First-principles data

MnTe2 (P-3m1) by HSE06 => net spin moment 1.05 Bohr magnetons per atom
IrPdO4 (Cmmm) by AM05 => net spin moment 0.00 Bohr magnetons per atom
VRhSb (F-43m) by TM => net spin moment 0.33 Bohr magnetons per atom
Fe2BiSbO8 (Immm), +2.4% uniaxial strain along [100] by r2SCAN => net spin moment 0.00 Bohr magnetons per atom